DFT results

Task: estimate the DFT-LDA result for SnPtS4 (space group P3m1).
Answer: mean electron effective mass 0.53 electron masses

Task: estimate the DFT-LDA result for CsRbSn2O3 (space group R-3m).
Answer: mean electron effective mass 0.31 electron masses

Task: estimate the GGA-PBEsol result for InGa5P2As4 (space group Pm).
Answer: mean electron effective mass 0.04 electron masses

Q: What does HSE give for CdZrSi2O7 (space group C2) (-4.5% [100] uniaxial strain)?
A: The mean electron effective mass is 0.55 electron masses.

Q: What does rVV10 give for MgZn2Cl6 (space group C2/m) (-2.25% biaxial strain in the (001) plane, other dimensions held)?
A: The mean electron effective mass is 0.40 electron masses.

Q: What does r²SCAN give for PbIn2Te4 (space group I422)?
A: The mean electron effective mass is 0.17 electron masses.

Q: What does GGA-PBEsol give for CaZn3O4 (space group Cm)?
A: The mean electron effective mass is 0.22 electron masses.

Task: estimate the GGA-PBEsol result for Mg3Zn3S4Se2 (space group P3m1) (-2% [1-100] uniaxial strain).
Answer: mean electron effective mass 0.18 electron masses

Task: estimate the GGA-PBEsol result for cubic perovskite barium metasilicate.
Answer: mean electron effective mass 0.24 electron masses

Q: What does r2SCAN+SOC give for M-diniobium pentoxide (-1% [110] uniaxial strain)?
A: The mean electron effective mass is 0.53 electron masses.
In experiments on Nb2O5 (α), the electron mass is 4 m_e (oxygen-deficient, n-type, Seebeck effect).

Task: estimate the GGA-PBEsol result for pseudobrookite magnesium dititanate (remark: doubtful).
Answer: mean electron effective mass 1.77 electron masses

Task: estimate the GGA-PBEsol result for LuGaCl6 (space group C2).
Answer: mean electron effective mass 1.06 electron masses